According to SCAN, monoclinic NiSi2P3 (space group Cm, monoclinic) has a formation energy from the elements of -0.26 eV per atom.

According to PET-OMat-S (machine-learned potential), Au4Ni (space group I4/mmm) has a formation energy from the elements of 0.02 eV per atom.

At the PET-OMat-S (machine-learned potential) level, rhombohedral Al2CuAgAu4 (space group R-3m, rhombohedral) shows a formation energy from the elements of -0.24 eV per atom.

At the SCAN level, orthorhombic Hf2AgCuK2Te6 (space group Amm2, orthorhombic) (remark: doubtful: it includes the strain energy of another functional's geometry) shows a formation energy from the elements of -0.82 eV per atom.

According to r2SCAN, orthorhombic NiYGeSi (space group Cmcm, orthorhombic) has a formation energy from the elements of -0.86 eV per atom.

At the BEEF-vdW level, monoclinic RhNb (space group P2/m, monoclinic) (remark: doubtful: it includes the strain energy of another functional's geometry) shows a formation energy from the elements of -0.39 eV per atom.

According to PBEsol, hexagonal CuLuO2 (space group P6_3/mmc, hexagonal) has a formation energy from the elements of -2.40 eV per atom.

At the rMS-RPBEl level, tetragonal Ta2LaSi2 (space group I4/mmm, tetragonal) shows a formation energy from the elements of -0.56 eV per atom.

At the GAM level, trigonal AlIrSrO6 (space group P-31c, trigonal) shows a formation energy from the elements of -1.40 eV per atom.

In the lab, SiO2 (P41212) shows a formation enthalpy of -908.35 kJ/mol (low cristobalite, 298.15 K). At the SevenNet-0 (machine-learned potential) level, alpha-cristobalite SiO2 (space group P41212) shows a formation energy from the elements of -2.85 eV per atom.

At the PBEsol level, monoclinic Lu4PAsSb2 (space group P2/m, monoclinic) shows a formation energy from the elements of -1.25 eV per atom.

According to GAM, monoclinic Pt2Nb3TaSi4 (space group Cm, monoclinic) (remark: doubtful: it includes the strain energy of another functional's geometry) has a formation energy from the elements of -1.04 eV per atom.

At the MS0 level, tetragonal InRh2Cr (space group I4/mmm, tetragonal) (remark: doubtful: it includes the strain energy of another functional's geometry) shows a formation energy from the elements of -0.28 eV per atom.

At the r2SCAN level, trigonal NbMg2O3 (space group P-3m1, trigonal) shows a formation energy from the elements of -2.65 eV per atom.

According to HSE06, tetragonal PdFeHf2P2 (space group P-4m2, tetragonal) has a formation energy from the elements of -0.72 eV per atom.

According to r2SCAN+D3(BJ), triclinic InSbSe4 (space group P1, triclinic) (remark: doubtful: it includes the strain energy of another functional's geometry) has a formation energy from the elements of -0.29 eV per atom.

According to LDA, SrNiCuSi (space group R3m) (remark: doubtful: it includes the strain energy of another functional's geometry) has a formation energy from the elements of -0.42 eV per atom.

At the LDA level, triclinic NbSeTe (space group P1, triclinic) (remark: doubtful: it includes the strain energy of another functional's geometry) shows a formation energy from the elements of -0.64 eV per atom.

According to MS-B86bl, triclinic SnZnCu2S2Se2 (space group P1, triclinic) (P1 chemical order, 50% hetero-pairs) (remark: doubtful: it includes the strain energy of another functional's geometry) has a formation energy from the elements of -0.32 eV per atom.

According to PBEsol, monoclinic AlPd3PtIr3 (space group C2/c, monoclinic) has a formation energy from the elements of -0.14 eV per atom.

According to LDA, monoclinic Mo2NbS3Te2Se (space group Cm, monoclinic) (remark: doubtful: it includes the strain energy of another functional's geometry) has a formation energy from the elements of -0.82 eV per atom.

At the PBEsol level, Mo2CrSi6 (space group C222) shows a formation energy from the elements of -0.52 eV per atom.

At the r2SCAN level, NbPt (space group Pm-3m) shows a formation energy from the elements of -0.31 eV per atom.

According to r2SCAN, In4AlPSb4 (space group R3m) has a formation energy from the elements of -0.25 eV per atom.